Simulation summary

Q: What does LDA give for tetragonal (P42/nmc) HfO2 with Sn on 6.25% of the cation sites and uncompensated vacancies on 3.12% of the O sites (stress-free, one quasi-random Hf30Sn2O62 cell) (remark: the same calculation in r2SCAN+rVV10 missed its lab check)?
A: The energy above the polar orthorhombic phase (Pca2_1) is 40.1 meV per formula unit.

Q: What does r2SCAN give for monoclinic HfO2 (P21/c) containing Mo substituents at 6.25% of cation sites, with charge neutrality kept by cation vacancies at 3.12% of cation sites (cell and ions relaxed to zero stress, single Hf29Mo2O64 SQS cell) (remark: not checked against measurements)?
A: The energy above the polar orthorhombic phase (Pca2_1) is -62.6 meV per formula unit.

Task: estimate the HSE06 on r2SCAN+rVV10 geometries result for antipolar Pbca-HfO2 with 9.38% of the host cations replaced by barium and 4.69% of the oxygen sites left vacant to compensate (cell and ions relaxed to zero stress, single Hf29Ba3O61 SQS cell) (remark: not checked against measurements; a more distorted form of the stress-free polar phase is lower).
Answer: energy above the polar orthorhombic phase (Pca2_1) -38.6 meV per formula unit

Task: estimate the LDA result for monoclinic (P21/c) HfO2 with Sm on 18.8% of the cation sites and compensating vacancies on 4.69% of the O sites (stress-free, one quasi-random Hf26Sm6O61 cell) (remark: not checked against measurements; the polar phase is strongly distorted).
Answer: energy above the polar orthorhombic phase (Pca2_1) 9.3 meV per formula unit

Q: What does PBEsol give for antipolar Pbca-Hf0.5Zr0.5O2 with 6.25% of the host cations replaced by boron and 1.56% of the oxygen sites left vacant to compensate (cell and ions relaxed to zero stress, single Hf15Zr15B2O63 SQS cell) (remark: not checked against measurements)?
A: The energy above the polar orthorhombic phase (Pca2_1) is -2.6 meV per formula unit.

Q: What does HSE06 on r2SCAN+rVV10 geometries give for tetragonal (P42/nmc) HfO2 with Sn on 6.25% of the cation sites (stress-free, one quasi-random Hf30Sn2O64 cell) (remark: the same calculation in r2SCAN+rVV10 missed its lab check)?
A: The energy above the polar orthorhombic phase (Pca2_1) is 64.6 meV per formula unit.

Q: What does r2SCAN+rVV10 give for monoclinic HfO2 of space group P21/c doped with Nb at a 3.12% cation-site fraction and N at a 1.56% anion-site fraction (cell and ions relaxed to zero stress, single Hf31NbO63N SQS cell) (remark: not checked against measurements)?
A: The energy above the polar orthorhombic phase (Pca2_1) is -48.1 meV per formula unit.

Task: estimate the r2SCAN+rVV10 result for ZrO2:La,Ga (antipolar Pbca, La = 3.12% of cations, Ga = 3.12% of cations, compensating V_O = 1.56% of O sites) (cell and ions relaxed to zero stress, single Zr30LaGaO63 SQS cell) (remark: not checked against measurements).
Answer: energy above the polar orthorhombic phase (Pca2_1) -16.7 meV per formula unit

Q: What does LDA give for antipolar Pbca-ZrO2 with 12.5% of the host cations replaced by gadolinium and 3.12% of the oxygen sites left vacant to compensate (cell and ions relaxed to zero stress, single Zr28Gd4O62 SQS cell) (remark: not checked against measurements; a more distorted form of the stress-free polar phase is lower)?
A: The energy above the polar orthorhombic phase (Pca2_1) is -19.4 meV per formula unit.

Q: What does HSE06 on r2SCAN+rVV10 geometries give for Hf0.5Zr0.5O2:La,Ge (antipolar Pbca, La = 6.25% of cations, Ge = 3.12% of cations, compensating V_O = 1.56% of O sites) (cell and ions relaxed to zero stress, single Zr15Hf14La2GeO63 SQS cell) (remark: not checked against measurements)?
A: The energy above the polar orthorhombic phase (Pca2_1) is 3.7 meV per formula unit.

Q: What does r2SCAN+rVV10 give for antipolar Pbca-HfO2 with 12.5% of the host cations replaced by lutetium and 3.12% of the oxygen sites left vacant to compensate (cell and ions relaxed to zero stress, single Hf28Lu4O62 SQS cell) (remark: not checked against measurements)?
A: The energy above the polar orthorhombic phase (Pca2_1) is -6.0 meV per formula unit.

Task: estimate the r2SCAN+rVV10 result for Lu-doped Pbcn HfO2 (6.25 cat.% Lu) with compensating O vacancies on 1.56% of O sites (cell and ions relaxed to zero stress, single Hf30Lu2O63 SQS cell) (remark: not checked against measurements).
Answer: energy above the polar orthorhombic phase (Pca2_1) 88.0 meV per formula unit

Task: estimate the r2SCAN result for the antipolar Pbca phase of ZrO2 with In and Nb substituted on 6.25% and 6.25% of the cation sites, respectively (cell and ions relaxed to zero stress, single Zr28In2Nb2O64 SQS cell) (remark: not checked against measurements).
Answer: energy above the polar orthorhombic phase (Pca2_1) -6.8 meV per formula unit

Q: What does r2SCAN+rVV10 give for lanthanum and niobium co-doped tetragonal-phase Hf0.5Zr0.5O2 (P42/nmc), at 12.5% and 12.5% of cation sites, respectively (cell and ions relaxed to zero stress, single Hf12Zr12La4Nb4O64 SQS cell) (remark: this method missed its lab check)?
A: The energy above the polar orthorhombic phase (Pca2_1) is -39.3 meV per formula unit.

Task: estimate the r2SCAN result for Co-doped Pbcn HfO2 (6.25 cat.% Co) with compensating O vacancies on 3.12% of O sites (cell and ions relaxed to zero stress, single Hf30Co2O62 SQS cell) (remark: not checked against measurements).
Answer: energy above the polar orthorhombic phase (Pca2_1) 52.4 meV per formula unit

Q: What does PBEsol give for monoclinic (P21/c) HfO2 (stress-free) (remark: not checked against measurements)?
A: The energy above the polar orthorhombic phase (Pca2_1) is -60.8 meV per formula unit.